According to MACE-MPA-0 (machine-learned potential), Ba2LaSbO6 (Fm-3m) has a mean atomic volume of 16.7 Å3/atom.
At the PBEsol level, Ba2 O6 Y1 Zr1 (C2/m) shows a mean atomic volume of 15.5 Å3/atom.
At the PET-OMat-S (machine-learned potential) level, CsKH2S2 (Pm) shows a B0 of 11 GPa.
According to r2SCAN, Pd1 Pt1 Ta10 (C2/m) (remark: doubtful: the cell and its end members may not have kept one structure) has a mixing energy relative to Ta5Pd and Ta5Pt in the Cmmm structure of -1.666 meV atom⁻¹.
According to HSEsol, Hf1 O4 Sc1 Ti2 (P2/m) (with the lattice vectors of ScHfTi2N4) has a density of states N(E) averaged over approximately EF ± 0.2 eV of 0.360 states/eV per atom.
According to r2SCAN, Ti4C2GeZn (P-6m2) (on the lattice of Ti4C2GeSn) has a 300 K lattice-scattering resistivity in the basal plane of 21.19 μΩ-cm, a phonon-limited resistivity along the c axis at 300 K of 200.5 μΩ-cm, a λep of 0.441 and an electron mean free path (EMFP) at 300 K of 6.880 nm.
At the rVV10 level, Mg2 O4 Sn1 Zn1 (Pmm2) (remark: without LO-TO splitting) shows a maximum zone-center phonon frequency (no LO-TO splitting) of 514 1/cm.
At the HSE06+D3(BJ) level, PtSSe (R-3m) shows a calculated band gap of 0.20 eV.
According to rMS-RPBEl, Au1 In1 (Pnma) has a mean atomic volume of 21.1 Å3/atom.
According to BEEF-vdW, SbSeCl (C2/m) has a mean atomic volume of 31.3 Å3/atom.
According to SevenNet-l3i5 (machine-learned potential), Ag1 In2 Na1 Se3 Te1 (P1) (remark: doubtful: the cell and its end members may not have kept one structure) has a mixing energy relative to Ag2In2Se3Te and Na2In2Se3Te in the C2 structure of 9.086 meV atom⁻¹.
At the PBEsol level, Au2 Ba1 Se2 Sn1 Te2 (C2) (remark: doubtful: it relaxed to a cell whose proportions differ from the given one's by over 8%) shows a ΔEf of -0.58 eV atom⁻¹.
At the HSEsol level, Cr1 Nb3 V2 (Cmmm) shows a mean atomic volume of 14.9 Å3/atom.
According to MACE-MPA-0 (machine-learned potential), CaYSeS (R3m) has a ΔEf of -1.97 eV atom⁻¹.
At the HISS level, Mg6 S5 (C2/m) shows a calculated band gap of 1.90 eV.
At the PET-OMAD-S (machine-learned potential) level, Sc1 Zr5 (P-62m) shows a ΔEf of -0.02 eV atom⁻¹.